First-principles data

Al-Ta divacancy in tetragonal tantalum trialuminide in #139 (Strukturbericht D0_22) was studied in PBEsol (remark: not checked against measurements), where its binding energy of the complex (Al vacancy and Ta vacancy, positive means attraction) equals 0.10 eV.

Cr_W–V_Se complex in free-standing monolayer 2H-WSe2 was studied in rev-vdW-DF2 (remark: its spin or shape changed in this method; not checked against measurements), where its binding energy of the complex (neutral pair from neutral constituents, positive means attraction) equals -0.05 eV.

Within r2SCAN, Pt-Si divacancy in tetragonal diplatinum silicide in #139 (remark: not checked against measurements) is found to have a binding energy of the complex (Si vacancy and Pt vacancy, positive means attraction) of 0.01 eV.

Y_Mo–V_S complex in free-standing monolayer 2H-MoS2 was studied in HSE06 (remark: not checked against measurements), where its binding energy of the complex (neutral pair from neutral constituents, positive means attraction) equals 0.85 eV.

W_Mo–V_Te complex in free-standing monolayer 2H-MoTe2 was studied in r2SCAN+rVV10 (remark: not checked against measurements), where its binding energy of the complex (neutral pair from neutral constituents, positive means attraction) equals 0.04 eV.

Ta_Mo–H_ad defect pair in a free-standing trigonal-prismatic (2H) MoSe2 monolayer was studied in HSE06 (remark: the same atoms are lower as another defect; not checked against measurements), where its binding energy of the complex (neutral pair from neutral constituents, positive means attraction) equals 1.31 eV.

Within rev-vdW-DF2, Sn on B's site beside Cl on N's site in free-standing monolayer h-BN (remark: depends on the cell's size; not checked against measurements) is found to have a binding energy of the complex (neutral pair from neutral constituents, positive means attraction) of 3.69 eV.

a vacancy of Se beside a vacancy of Se across the layer in free-standing monolayer GeSe (puckered) was studied in rev-vdW-DF2 (remark: the same atoms are lower as another defect; not checked against measurements), where its binding energy of the complex (neutral pair from neutral constituents, positive means attraction) equals 0.78 eV.

Within PBEsol, Hf on Al's site paired with one Al vacancy in orthorhombic AlHf in #63 (remark: not checked against measurements) is found to have a binding energy of the complex (Al vacancy and Hf on Al's site, positive means attraction) of 0.29 eV.

Within PBEsol, Al-Lu divacancy in Al2Lu in Fd-3m (remark: not checked against measurements) is found to have a binding energy of the complex (Al vacancy and Lu vacancy, positive means attraction) of 0.21 eV.

Within RPBE, Li on Al's site paired with one Al vacancy in cubic LiAl3 in #221 (remark: not checked against measurements) is found to have a binding energy of the complex (Al vacancy and Li on Al's site, positive means attraction) of 0.06 eV.

Within r2SCAN, Al-Nb divacancy in tetragonal niobium trialuminide in #139 (Strukturbericht D0_22) (remark: not checked against measurements; uses lower magnetic states in which it wasn't relaxed) is found to have a binding energy of the complex (Al vacancy and Nb vacancy, positive means attraction) of 0.32 eV.

Ti on Al's site paired with one Al vacancy in tetragonal titanium trialuminide in #139 (Strukturbericht D0_22) was studied in RPBE (remark: not checked against measurements; its lowest form is Ti vacancy plus 2 × Ti on Al's site; uses lower magnetic states in which it wasn't relaxed), where its binding energy of the complex (Ti vacancy and 2 × Ti on Al's site, positive means attraction) equals 0.80 eV.

a lateral S divacancy within one S sublayer of unsupported monolayer 2H-WS2 was studied in rev-vdW-DF2 (remark: not checked against measurements), where its binding energy of the complex (neutral pair from neutral constituents, positive means attraction) equals 0.01 eV.

Within PBEsol, Ir divacancy in Ir in Fm-3m (remark: not checked against measurements) is found to have a binding energy of the complex (2 × Ir vacancy, positive means attraction) of 0.01 eV.

La on Al's site paired with one Al vacancy in cubic LaAl2 in #227 was studied in PBEsol (remark: not checked against measurements), where its binding energy of the complex (Al vacancy and La on Al's site, positive means attraction) equals 0.77 eV.